Computed values

- YMn2Al2B (space group #123): r2SCAN formation energy from the elements -0.36 eV per atom
- Cs2ZnMn2TeF6 (space group #20): r2SCAN formation energy from the elements -2.46 eV per atom